First-principles data

aqueous [AsCl(OH)2] (trigonal pyramidal, singlet) was studied in B3LYP-D4/C-PCM with no outer waters, where its bond distance between As and Cl equals 2.306 Å and its As–O(hydroxo) bond length equals 1.795 Å. Within B3LYP-D4/C-PCM with no outer waters, [AsOCl(OH)]⁻(aq) (three-coordinate pyramidal, singlet) is found to have a bond distance between As and Cl of 2.464 Å, a bond distance between arsenic and the oxo oxygen of 1.677 Å and an As–O(hydroxo) bond length of 1.848 Å.